## gallium(III) nitride, Zn-Be pair (Zn_Ga–Be_i), charge +1, atom: Be with 3 N at 1.65 to 1.75 Å, 1 Zn at 2.23 Å and 4 Ga at 2.27 to 2.61 Å, part of the defect
HSE06 ΔSCF on r²SCAN geometries results
remark: such values missed their lab check, which had only other elements
Be 1s binding energy minus that of beryllium substituting for gallium in charge state -1: 2.26 eV